harmonic transition-state theory on RPBE//rev-vdW-DF2 predicts that the reaction Hf(MeCp)(NH)* + H* → Hf(NH)* + MeCpH* on Hf/N-terminated HfN(100) (MeCpH: 1-methylcyclopentadiene) (remark: the saddle is only one stage's, and another may be higher; a lower path, on which other bonds change too, may exist; DFT didn't follow the whole path) has a log10 k_fwd (s⁻¹ per site, unit coverages) at 200 °C of -16.7, a log10 k_fwd (s⁻¹ per site, unit coverages) at 300 °C of -11.8, a log10 k_fwd (s⁻¹ per site, unit coverages) at 400 °C of -8.3 and a log10(k_rev/s⁻¹) at 300 °C, per site at unit coverages of 7.0.
r2SCAN+rVV10 + harmonic transition-state theory on rescaled r2SCAN geometries and vibrations predicts that Nᵢ diffusion in tungsten hemicarbide (W₂C) (space group P3̄1m) (stable site: N in place of C, C pushed out, slowest path, the [001] direction) (remark: not checked against measurements; the lowest interstitial has a host atom off its site, which may take a high barrier to reach; in the undisturbed crystal it would dissolve less, bind to vacancies more strongly and perhaps move faster; one saddle of the network is mostly a move of host atoms, with an assumed prefactor; most of the impurity would be trapped at vacancies, so a measured diffusivity would be lower; reaching this path from the most stable site may cost more) has a base-10 logarithm of the diffusivity D (m²/s) at 100 °C of -34.6, a base-10 logarithm of the diffusivity D (m²/s) at 400 °C of -22.4, a base-10 logarithm of the diffusivity D (m²/s) at 800 °C of -16.7, a diffusion Ea (local Arrhenius slope, 400 °C) of 2.03 eV and a common logarithm of the diffusion frequency factor D₀ in m²/s at 400 °C of -7.2.
transition-state theory on rev-vdW-DF2 with r2SCAN+rVV10's prefactor predicts that a lone Ga ad-atom directly on InP(110), with no layer in between (remark: the same calculation in r2SCAN+rVV10 missed its lab check on barriers; only a scale, as the barrier is under 3 kT) has a hop frequency per pathway in the easiest direction at 400 °C of 1.1e+11 s⁻¹.
r2SCAN molecular dynamics gives one impact of a neutral 50 eV Ar atom on reconstructed F-terminated a-SiO₂ surface (polar angle 0°, aim 0.1 Å from highest Si, trajectory clearing F at 0.8 Å above the top by 0.89 Å and Si at 0.4 Å below the top by 0.10 Å, T_slab = 0 K, depth origin at the host's highest atom, positive downward) (remark: one trajectory, not a mean; a learned potential made the glass) a kinetic energy of the projectile at t = 0.8 fs of 50.01 eV, a kinetic energy of the projectile at t = 5 fs of 49.89 eV, a kinetic energy of the projectile at t = 9.2 fs of 48.37 eV, a kinetic energy of the projectile at t = 13.6 fs of 39.47 eV, a kinetic energy of the projectile at t = 18.7 fs of 25.36 eV and a kinetic energy of the projectile at t = 24.7 fs of 11.44 eV.
PBEsol on HSE06 geometries predicts that Bi on Ge's site next to a vacancy of Ge in diamond-cubic Ge (space group Fd-3m) (at the measured lattice, charge 0, spin 1/2, about Cs symmetry, nucleus: Ge with 4 Ge at 2.45 to 2.48 Å, 4.2 Å from the atom with the most spin, mean of 2 alike) (remark: probably depends on the cell's size; sensitive to the k-mesh; rough, as it's sensitive to the k-mesh; the isotropic part lacks core polarization) has a ⁷³Ge Fermi contact hyperfine interaction of -2.86 MHz and a b(⁷³Ge) (hyperfine tensor with A∥ = a + 2b) of -1.11 MHz.
PBEsol (partly with r2SCAN force constants) + T-matrix and Boltzmann transport gives Cu on Ga's site in wurtzite GaN (space group P63mc) (neutral, 2 unpaired electrons, averaged over directions) (remark: the same calculation in r2SCAN missed its lab check; leaves out scattering by the defect's spin or reorientation; rough, as its electronic state depends on the k-points; sensitive to a small gap between the defect's levels) a lattice contribution to the thermal conductivity at 300 K with 1 × 10¹⁷ defects per cm³ of 223 W/mK, a κph (T = 300 K, n_def = 1 × 10¹⁸ cm⁻³) of 212 W/mK, a κL at 300 K with 1 × 10¹⁹ defects/cm³ of 163 W/mK and a lattice thermal conductivity at 300 K for a defect concentration of 1 × 10²⁰ cm⁻³ of 73.3 W/mK.
RPBE//rev-vdW-DF2 predicts that the reaction CH3CH2I* → C2H5* + I* on Mo(110) precovered with 10.7 CO per nm² (1.12 nm² cell) (remark: the reactant is unbound in this method, so this means little) has an Ea from the adsorbed reactant of 1.45 eV.
r2SCAN gives Bi on Si's site at the perfect screw dislocation in elemental silicon (Si) (space group Fd3̄m) (Burgers vector 1/2⟨110⟩, line along ⟨110⟩, core structure: glide set, reconstructed with a double period, one defect per 15.4 Å of line) (remark: this method missed its lab check) a dislocation binding energy for a Fermi level 0.21 eV above the valence band maximum, positive if attractive of 0.41 eV and a dislocation binding energy for a Fermi level 0.57 eV above the valence band maximum, positive if attractive of 0.53 eV.
CCSD(T) with measured sublimation enthalpies gives the reaction Ir(hfac)(CO)2(g) + 1/2 SiH4(g) → Ir(s) + 1/2 SiH3OC(CF3)(CHC(CF3)(O))(g) + 1/2 Hhfac(g) + 2 CO(g) (Hhfac: hexafluoroacetylacetone (enol), hfac: hexafluoroacetylacetonate) a 298 K reaction enthalpy of 0.60 eV.
HSE06 on r2SCAN geometries gives an In atom (bonded to 5 O at 2.06 to 2.30 Å) (the lower in coupling of 2 such) in amorphous oxide of In and Zn in the atomic ratio 5:1 (pristine structure from quench run 5) (remark: such values missed their lab check, which had only other elements; a learned potential made the glass) a C_Q (e²qQ/h) of ¹¹⁵In of -243 MHz.
r2SCAN on r2SCAN+rVV10 geometries predicts that a C atom (bonded to H, O and 2 C) of intact adsorbed iPrOH on clean GaAs(110) surface (0.74 nm⁻² coverage) has a ground-state QTAIM charge of C of 0.40 e, a final-state Bader charge of C, including the core-hole charge of -0.62 e and a gain in QTAIM electron population of the adsorbate due to the core hole (exaggerates the charge transfer) of 0.17.
r2SCAN+rVV10 on rev-vdW-DF2 geometries predicts that an ordered monolayer of the carboxylic acid C7H5F9O2 (R-COOH → RCOO* + ½ H2, R = 1H,1H,2H,2H-perfluorohexyl) on clean silver (111) surface (Γ = 2.78 molecules nm⁻², 1/cell) (remark: this kind of calculation missed its lab check; such changes were mostly too negative) has a work function change upon coating of 1.23 eV.